Computed values

- HfGe2N4 (space group No. 122): r2SCAN+D3(BJ) (remark: doubtful: the cell and its end members may not have kept one structure) enthalpy of mixing ΔH_mix from the I-43d end members Hf3N4 and Ge3N4 80.24 meV atom⁻¹